Simulation summary

2H-WSe2 in #194, complex formed by W-site Mo and the H interstitial, 2H structure with measured lattice constants, Cs-symmetric defect in charge state +1; RPBE; interatomic distance d_H–W from the defect H, averaged over 3 adjacent W atoms: 1.915 angstrom
non-crystalline InGaZnO4 carrying 6.9 OH per nm² of surface, C atom (in C6H16N2Zr; bonded to 3 H and N; one of 2 alike) of the adsorbed product of the step O-H* + O-Zr(NEtMe)3* → (O)2Zr(NEtMe)2* + HNEtMe (earlier: Zr(NEtMe)4 binds at O-H and loses NEtMe as HNEtMe), adsorbed at a surface density of 0.86 × 10¹⁴ per cm²; PBEsol ΔSCF on r2SCAN+rVV10 geometries (remark: its lab check passed, but had no case like this; one small patch, and a learned potential made the glass; the surface is metastable, as it has a lower form; the product may have lower forms); binding energy Eb of the carbon 1s level with respect to the vacuum level of the surface without adsorbates (calibrated to one measured line): 290.08 eV